Calculated properties

At the PBEsol ΔSCF on r²SCAN geometries level, a Pb_Si center in beta-silicon nitride (charge -2, atom: Pb with 4 N at 2.23 to 2.59 Å, part of the defect) (remark: such values missed their lab check, which had only other elements; the frozen core may make Pb's shifts too large) shows a ΔEB(Pb 4f) relative to Pb_Si (q = 0) of -2.06 eV.